PtSeTe(11-20) surface (space group No. 156), 7.9 Å film by DFT-PBEsol => E_vac − EF 5.0 eV
NbSiC2, (11-20)-oriented slab, about 8 Å thick, with Ta for the outermost Nb by DFT-PBEsol => E_vac − EF 4.2 eV